{"compound": "(001)Ge/GeO2 structure", "system": "Ge atom (bonded to 3 O at 1.86 to 1.92 Å; 0.0 Å from the defect's centre; 3.4 Å into the amorphous GeO2 from the interface) at a Ge dangling bond (backed by three O) (charge -1; 3.4 Å into the amorphous GeO2 from the interface) in a stack", "method": "HSE06 ΔSCF", "remark": "atoms' shifts narrowly missed their lab check; one small model of the interface; includes this model's interface dipole", "germanium 2p core-electron binding energy relative to its average inside the Ge with the defect absent [eV]": -0.50}
{"compound": "Si2H6 on a single free h-BN sheet", "system": "molecularly adsorbed at 0.74 per nm²", "method": "r2SCAN+rVV10", "adsorption-induced deformation energy of the surface [eV]": 0.00, "molecular deformation energy on adsorption [eV]": 0.05, "adsorbate-surface interaction energy E_int at the adsorbed geometry [eV]": -0.33, "non-local van der Waals contribution to the adsorption energy [eV]": -0.20}
{"compound": "the gas-phase ligand exchange HfF4 + SiCl(CH3)3 → HfClF3 + SiF(CH3)3", "method": "r2SCAN-D4//ωB97X-D3(BJ)", "remark": "not checked against measurements", "enthalpy of activation at 298 K (singlet pathway, from separated reactants) [kJ/mol]": 30.1}
{"compound": "NiGa", "space_group": "Pm-3m", "system": "cleavage on the (110) plane, cut between atomic planes 2.03 Å apart, with Ni and Ga outermost on both sides", "method": "r2SCAN+rVV10 on r2SCAN geometries", "remark": "not checked against measurements", "Griffith work of fracture after relaxation in a 1×1 in-plane cell (both fracture surfaces together) [J m⁻²]": 3.01, "ideal work of separation W_sep to create two unrelaxed surfaces [J m⁻²]": 3.28, "σ_max of the rigid traction–separation curve (estimated at the r²SCAN peak position) [GPa]": 22.2}
{"compound": "aqueous oxidation of the Si-Si bond of SiH(OSiH3)2-SiH3 (a cluster model of silicon's native oxide) by H2O2 with F⁻", "system": "3 extra explicit H2O, preassociated etchant at 1 mol/L, multistep oxidation", "method": "ωB97M-V/SMD//B3LYP-D4", "remark": "this method missed its lab check", "electronic energy of the reactant complex relative to the isolated reactants [kJ/mol]": -26.2, "TS1 electronic energy relative to infinitely separated reactants (Si-O bond forming, H transferring) [kJ/mol]": -12.8, "E_el(adduct intermediate) − E_el(separated reactants) [kJ/mol]": -17.9, "electronic energy of the second transition state relative to the separated reactants (Si-O forms, Si-Si breaks and O-O breaks) [kJ/mol]": 19.5, "electronic energy of the product complex relative to the isolated reactants [kJ/mol]": -578.0}
{"compound": "Al-doped polar orthorhombic Hf0.25Zr0.75O2 (Pca2₁) with Al on 6.25% of cation sites and charge-compensating vacancies on 1.56% of O sites", "system": "at zero stress, single quasirandom Zr23Hf7Al2O63 supercell without domain walls, tensor axes: 1 long axis, 3 along P (P = 0 in fluorite)", "method": "hybrid DFT (HSE06)", "remark": "not checked against measurements", "d31 [pm/V]": -4.2, "d32 [pm/V]": -2.5, "d15 [pm/V]": -4.7, "d24 [pm/V]": 12.5}
{"compound": "gas-phase dissociative ionization e⁻ + SiMe3(hfac) → SiMe3⁺ + hfac + 2 e⁻", "system": "hfac: hexafluoroacetylacetonato", "method": "r2SCAN-D4//ωB97X-D3(BJ)", "remark": "not checked against measurements", "thermochemical threshold E_th(0 K) [eV]": 10.65}
{"compound": "vacuum-separated ZrO2 (100) slab containing 6 cation planes and constructed from the antipolar orthorhombic structure (space group Pbca)", "system": "Miller indices refer to a 10.1 × 5.3 × 5.1 Å cell, 2 O per 27 Å² cell on each surface replaced by 2 F each", "method": "r2SCAN on r2SCAN+rVV10 geometries", "remark": "not checked against measurements; the bare film is only metastable", "ΔE per O → 2 F exchange vs. the bare slab (HF in, H2O out, negative if favorable) [eV]": -2.559}
{"compound": "β-PbF2(111)", "system": "reaction Pb(Me2amd)* + F* + H(Me2amd)(g) → Pb(Me2amd)2* + HF(g) (Me2amd = N,N'-dimethylacetamidinate) at a top Pb atom (originally bonded to 7 F), 1.35 nm² cell", "method": "rev-vdW-DF2//r2SCAN+rVV10", "remark": "not checked against measurements; may include a rearrangement of the surface", "reaction energy ΔE for taking up the ligand [eV]": 0.70}
{"compound": "gaseous BCl2(NiPr2)⁺", "system": "doublet, cation of: dichloro(diisopropylamino)borane", "method": "ωB97X-D3(BJ)", "B Hirshfeld charge [e]": 0.21, "Hirshfeld charge on each Cl atom [e]": 0.04, "HPA charge on N(iPr)₂ [e]": 0.70, "unpaired spin population on boron from Hirshfeld analysis": 0.03, "Hirshfeld spin population per Cl atom": 0.03, "Hirshfeld-partitioned spin on the diisopropylamido ligand": 0.91}
{"compound": "PZO (PbZrO3)", "space_group": "Pbam, orthorhombic", "system": "arsenic interstitial defect (As_i)", "method": "hybrid DFT (HSE06)", "remark": "a lower state may be missing; the host's gap is unsure; this method missed its lab check", "(+2/+3) CTL above the VBM [eV]": 2.25, "(+2/+3) CTL below the CBM [eV]": 1.67, "(-1/+2) CTL above the VBM [eV]": 2.44, "(-1/+2) CTL below the CBM [eV]": 1.49, "(-3/-1) CTL above the VBM [eV]": 2.85, "(-3/-1) CTL below the CBM [eV]": 1.07}
{"compound": "diamond cubic Si", "space_group": "Fd-3m", "system": "S on Si's site, charge +1, spin 1/2, about Td symmetry, nucleus: Si with 4 Si at 2.35 to 2.37 Å, 3.77 Å from the atom with the most spin, mean of 12 alike", "method": "DD-PBE0 on HSE06 geometries", "remark": "the isotropic part lacks core polarization", "isotropic part of the ²⁹Si hyperfine tensor [MHz]": -10.0, "anisotropic part b of the silicon-29 hyperfine interaction (where A∥ = a + 2b) [MHz]": -0.62}